Calculated properties

We ran ωB97X-D3(BJ) on the ligand-exchange pathway from TaI₅ + BH₃ to TaHI₄ + BH₂I in the gas phase and found that its Ta-I distance (reacting bond in the first reactant) is 2.61 Å, its Ta-I Mayer bond order (reacting bond in the first reactant) is 1.26, its Hirshfeld charge on the Ta in the first reactant is 0.34 e, its B-H distance (reacting bond in the second reactant) is 1.20 Å, its B-H Mayer bond order (reacting bond in the second reactant) is 0.98 and its Hirshfeld charge on the B in the second reactant is 0.18 e. We ran r²SCAN+rVV10//rev-vdW-DF2 on the reaction SiH2Cl* → SiHCl* + H* on Mo(110) (remark: not checked against measurements) and found that its reaction energy (each species adsorbed separately) is -0.46 eV. When the reaction H* + H* → H2(g) (recombinative desorption) at the two atoms of one dimer (Si-H and Si-H) on otherwise clean Si(001)-2×1, with one Sb atom just under the site (2.36 nm² cell) is calculated with HSE06-D3(BJ)//r²SCAN+rVV10 (remark: r2SCAN+rVV10 missed its lab check on barriers; a lower path may exist), the activation barrier is 2.57 eV and the reverse barrier (from the adsorbed products) is 0.54 eV. We ran r²SCAN+rVV10 on bare monoclinic HfO2(-111) (1.31 nm² cell) and found that its highest occupied level of the slab (relative to vacuum) is -6.84 eV and its lowest unoccupied level of the slab (relative to vacuum) is -2.36 eV. When the gas-phase reaction Sn(NMe2)4 → SnH(NMe2)3 + MeN=CH2 is calculated with PBE0-D3(BJ) (remark: not checked against measurements), the reaction enthalpy at 298 K is 102.9 kJ/mol and the reaction entropy at 298 K and 1 bar is 188 J/(mol K). When Sn on Ga's site next to interstitial H in InGaZnO4 (P2/m) (with its cations ordered, net spin 1 μB at charge +1 and 0 μB at charge 0, in a metastable form at charge +1) is calculated with r²SCAN (remark: one charge is never the lowest (negative U); the pair isn't bound at some charges; the carrier changes its orbital on the way; such barriers missed their lab check, and real ones can be far lower), the classical capture barrier from the configuration-coordinate curves (electron capture at charge +1) is 0.01 eV, the Marcus capture barrier (electron capture at charge +1) is 0.04 eV and the Marcus capture barrier (hole capture at charge 0) is 0.07 eV. When gaseous Ni(O)H (name: hydridooxonickel) is calculated with ωB97X-D3(BJ) (remark: a ground state's spin is unsure), the zero-point energy is 0.172 eV. When the As–Se pair (neutral atoms, isolated) (lowest-energy state found, separate α and β spatial orbitals) is calculated with scalar-relativistic r²SCAN, the expectation value of S² (0.25 Å apart) is 0.75, the expectation value of S² (0.3 Å apart) is 0.75, the expectation value of S² (0.35 Å apart) is 0.75, the expectation value of S² (0.4 Å apart) is 0.75, the expectation value of S² (0.45 Å apart) is 0.75 and the expectation value of S² (0.5 Å apart) is 0.75. We ran rev-vdW-DF2//r²SCAN+rVV10 on tetrakis(dimethylamido)hafnium adsorbed on a full inhibitor layer of ethanethiol (bound by EtSH → C2H5S* + ½ H2; 6.1 per nm²), less one molecule per cell, on clean W(110) surface (in-plane cell area 1.48 nm²) (remark: not checked against measurements) and found that its molecular adsorption energy (negative if bound) is -0.47 eV. We ran DD-PBE0 on a-InGaZnO (In:Ga:Zn = 2:2:1) with one O atom replaced by N (on the O site with neighbors In (2.12 Å), Zn (2.13 Å), In (2.19 Å) and In (2.25 Å) in the pristine host) (remark: a learned potential made the glass; not checked against measurements, and a related check on crystals missed; a single hole may be bound too weakly; one site in one model) and found that its effective correlation energy U is -0.58 eV. When butanethiol adsorbed on amorphous Si3N4 with 4.3 NH2 and 4.3 NH per nm² (1.16 nm² cell) is calculated with ωB97M-V//r²SCAN+rVV10 (remark: not checked against measurements; one patch of a glass that a learned potential made; the slab has a lower form), the molecular adsorption energy (negative if bound) is -0.77 eV. When an In atom (bonded to 6 O at 2.14 to 2.28 Å) in amorphous In-Ga-Zn oxide (In:Ga:Zn = 2:1:1) (defect-free, quenched sample 5) is calculated with r²SCAN (remark: such values missed their lab check, which had only other elements; a learned potential made the glass), the quadrupole coupling C_Q of ¹¹⁵In is 142 MHz and the field-gradient asymmetry η is 0.75.